Calculations on In1 Li3 Na2 O4 (C2, #5) with DFT (PBEsol) yield a bulk modulus B_0 of 63 GPa.
Calculations on B1 Co1 Lu1 N1 (P4/nmm, #129) with DFT (PBEsol) yield a bulk modulus B_0 of 221 GPa.
With MACE-MPA-0 (machine-learned potential), we obtain for Ir2 Mg1 Sn2 (P-3m1, #164) a bulk modulus B_0 of 117 GPa.
Calculations on C3 Mo3 Ti2 W1 (P3m1, #156) with PET-OMAD-S (machine-learned potential) yield a bulk modulus B_0 of 231 GPa.
Calculations on B2 Ba1 Ir2 (Fddd, #70) with MACE-MPA-0 (machine-learned potential) yield a bulk modulus B_0 of 151 GPa.
Calculations on Hg1 Li2 Mg1 N2 (R3m, #160) with DFT (PBEsol) yield a bulk modulus B_0 of 94 GPa.
With DFT (PBEsol), we obtain for As1 Pd1 Y1 (F-43m, #216) a bulk modulus B_0 of 106 GPa.
Calculations on Cu1 Sc1 Y1 (I4mm, #107) with HSEsol yield a bulk modulus B_0 of 66 GPa.
Calculations on La2 O2 Te1 (I4/mmm, #139) with DFT (r2SCAN) yield a bulk modulus B_0 of 73 GPa.
Calculations on As1 Ge2 Mg2 P3 (C2, #5) with SevenNet-l3i5+D3(BJ) (machine-learned potential) yield a bulk modulus B_0 of 69 GPa.
Calculations on Al2 Ir3 Zr2 (R-3m, #166) with PET-OMat-S (machine-learned potential) yield a bulk modulus B_0 of 167 GPa.
With PET-OMat-S (machine-learned potential), we obtain for Cd1 Ni5 (P4/mmm, #123) a bulk modulus B_0 of 160 GPa.
With PET-OMAD-S (machine-learned potential), we obtain for Cl6 Cs1 La1 Na2 (R3, #146) a bulk modulus B_0 of 15 GPa.
With DFT (PBEsol), we obtain for Ca3 Eu1 Sn8 (P-3m1, #164) a bulk modulus B_0 of 40 GPa.
Calculations on As1 Ca2 Mg1 N1 (P4/mmm, #123) with optPBE-vdW yield a bulk modulus B_0 of 68 GPa.
Calculations on Mg5 Ni1 O6 (C2/m, #12) with rigid-ion Morse (force field) yield a bulk modulus B_0 of 172 GPa.